Simulation summary

crystal	symmetry	case	method	remark	result
InSTe (010)	No. 14	d$_{slab}$ = 10.4 Å	HSE06	-	ionization potential (IP) 5.85 eV
SiTa$_{2}$	No. 140	manganese replacing silicon ($\mathrm{Mn_{Si}}$), 1 of 8 replaced	r²SCAN	-	D(E) averaged from about 0.4 eV below to about 0.4 eV above E$_{F}$ 0.568 states/eV per atom
Al$_{2}$Co$_{3}$Cu (110)	No. 99	d$_{slab}$ = 3.9 Å	HSE06	-	work function φ 4.29 eV
AuKTe$_{2}$ (100)	No. 127	d$_{slab}$ = 8.0 Å	GGA-PBEsol	-	surface energy per unit area 0.14 J m⁻²
Cu$_{2}$S$_{4}$SnZn	No. 121	phosphorus replacing copper ($\mathrm{P_{Cu}}$), 1 of 8 replaced	r²SCAN	-	computed occupied-unoccupied gap 0.112 eV
Nb$_{5}$Si$_{3}$	No. 69	zinc replacing niobium ($\mathrm{Zn_{Nb}}$) (site 3 of 3), 1 of 20 replaced	HSE06	-	D(E) averaged from about 0.4 eV below to about 0.4 eV above E$_{F}$ 0.293 states/eV per atom
S$_{2}$SnSr (010)	No. 31	d$_{slab}$ = 11.8 Å	GGA-PBEsol	-	computed energy gap 0.63 eV
AlNV$_{2}$	No. 166	neutral nitrogen interstitial ($\mathrm{N_{i}}$), 28-atom simulation cell	rMS-RPBEl	-	D(E) averaged from about 0.4 eV below to about 0.4 eV above E$_{F}$ 0.769 states/eV per atom
NiAu4	I4/m	-	MACE-MPA-0 (machine-learned potential)	-	single-crystal elastic constant C44 45.23 GPa; Poisson's ratio ν$_{H}$ in the Hill approximation 0.412; polycrystalline longitudinal sound velocity 3.240 km s⁻¹; aggregate shear-wave velocity V$_{S}$ 1.254 km s⁻¹; Debye characteristic temperature from elastic data 165.9 K
LiCaCl3	R3c	neutral Ca vacancy, 40-atom cell	LDA	-	net spin magnetization integrated over the cell 2 μB; maximum spin magnetic moment on a single atom 0.260 μB
Fr2MgF4	I4/mmm	(100) surface, 10.5 Å film	HSE06	-	electron affinity χ 1.30 eV
Ni$_{2}$PdTi$_{2}$	No. 127	-	AM05	-	D(E) averaged from about 0.2 eV below to about 0.2 eV above E$_{F}$ 0.593 states/eV per atom
V2FeS4	Pm	-	PET-OMat-S (machine-learned potential)	-	aggregate shear-wave velocity V$_{S}$ 3.076 km s⁻¹; Debye characteristic temperature from elastic data 400.3 K
Fe$_{2}$PdPtTe$_{8}$	No. 12	-	r²SCAN	doubtful: it includes the strain energy of another functional's geometry	formation energy per atom -0.17 eV/atom
O$_{2}$Ti$_{5}$ (001)	No. 15	d$_{slab}$ = 13.4 Å	SOGGA	-	work function φ 3.04 eV
GaSc$_{2}$Sn$_{3}$ (001)	No. 141	d$_{slab}$ = 7.5 Å	r²SCAN	-	work function φ 4.31 eV
Pb2CdSe3	P-3m1	-	LDA	-	computed widest band gap in the vicinity of the Fermi level 0.370 eV; computed occupied-unoccupied gap 0.370 eV
TaMo10	C2/m	(110) surface, 12.4 Å film	r²SCAN	-	surface energy per unit area 3.31 J m⁻²
InRu$_{2}$Ta (110)	No. 123	d$_{slab}$ = 9.0 Å	LDA	doubtful: it includes the strain energy of another functional's geometry	surface energy per unit area 2.31 J m⁻²
O$_{16}$Sn$_{5}$Ti$_{3}$	No. 5	-	rigid-ion Morse (force field)	-	compression modulus 212 GPa
InGaSeTe	P3m1	-	PBEsol+D3	doubtful: it includes the strain energy of another functional's geometry	formation energy per atom -0.36 eV/atom
Cu2O3	Fdd2	(110) surface, 11.2 Å film	r²SCAN	doubtful: the gap is so narrow that the bands may be crossed or inverted	computed energy gap 0.07 eV
Pt$_{2}$Si	No. 157	lithium replacing silicon ($\mathrm{Li_{Si}}$) (9-fold site), 1 of 9 replaced	HSE06	-	D(E) averaged from about 0.4 eV below to about 0.4 eV above E$_{F}$ 0.241 states/eV per atom
NiSi$_{2}$V$_{2}$	No. 12	-	PET-OMat-S (machine-learned potential)	-	formation energy per atom -0.47 eV/atom
Au$_{6}$BiSn$_{2}$	No. 15	-	r2SCAN+D3(BJ)	doubtful: it includes the strain energy of another functional's geometry	formation energy per atom 0.01 eV/atom
Ta5W2	R-3m	(0001) surface, 19.5 Å film	GGA-PBEsol	-	D(E) averaged from about 0.2 eV below to about 0.2 eV above E$_{F}$ 1.049 states/eV per atom
AlCaMgTl$_{2}$	No. 22	-	r²SCAN	-	volume per atom 25.5 Å^3/atom
Ti6CO2	Pnnm	neutral Ti vacancy (site 1 of 2), 36-atom cell, from the pure elements	r²SCAN	-	E$_{f}$ 3.45 eV
Al$_{3}$Ti	No. 139	-	r2SCAN+D3(BJ)	-	D(E) averaged from about 0.4 eV below to about 0.4 eV above E$_{F}$ 0.350 states/eV per atom
Cu3Au-type Ir$_{3}$V	-	-	r2SCAN+SOC	-	D(E) averaged from about 0.4 eV below to about 0.4 eV above E$_{F}$ 0.612 states/eV per atom
La2MnPt4Si3	P-4m2	Co substituting for Mn, 1 in 4	r²SCAN	not the ground state	cell length a 4.298 Å; lattice constant c 10.04 Å; average of the 4 shortest interatomic distances from the doping site 2.494 Å; change in average atomic volume -0.484 %
La$_{5}$RuTe$_{4}$	No. 87	-	r²SCAN	-	D(E) averaged from about 0.2 eV below to about 0.2 eV above E$_{F}$ 0.772 states/eV per atom